Calculated properties

r2SCAN+D4 predicts that Sb₃AsTe₆ (R3m) has a shear modulus of 19 GPa and a Young's modulus of 48 GPa.

DFT (r2SCAN) gives NbMo₃ (Immm) a root-mean-square Fermi velocity of 8.55 10⁵ m/s, a plasma frequency along a of 7.62 eV, a plasma frequency along b of 7.78 eV and a plasma frequency along c of 6.95 eV.

r2SCAN+rVV10 predicts that ordered Cd₀.₂Zn₀.₈Te (I4̄) (temperature: 300) has a lattice thermal conductivity in its best direction at 300 K by the Boltzmann equation in r2SCAN of 8.33 W/(m K), a mean lattice thermal conductivity with one isotope of each element at 300 K by the Boltzmann equation in r2SCAN of 8.30 W/(m K), a share of the heat-carrying phonons' scattering that is by four-phonon collisions at 300 K by the Boltzmann equation in r2SCAN of 17.9 %, a free path beyond which half of the heat is carried at 300 K by the Boltzmann equation in r2SCAN of 248.9 nm, a lattice thermal conductivity along a at 300 K by the Boltzmann equation in r2SCAN of 8.33 W/(m K) and a lattice thermal conductivity along b at 300 K by the Boltzmann equation in r2SCAN of 8.33 W/(m K).

hybrid DFT (HSE06) gives post-perovskite CaPtO₃ a calculated band gap of 3.17 eV.

a fit to the RPA's screening (on r2SCAN's bands) predicts that langasite-type Ca₃Ga₃TaSi₂O₁₄ has an inverse range of the screening of 1.41 Å⁻¹.

r2SCAN, for one domain at 0 K gives wurtzite-stannite Cu₂CdGeS₄ a size of the longitudinal piezoelectric coefficient d along c of 3.4 pC/N.

phonons at Γ and the response to a field (r2SCAN+rVV10) gives In₂GeS (I4̄2d) (temperature: 600, carriers: holes, doping: 19) a static permittivity, as AMSET was given it of 16.8 and a polar phonon's effective energy of 32 meV.

r2SCAN+U predicts that SrMnGe₂O₆ (C2/c) has a bulk modulus of 102 GPa.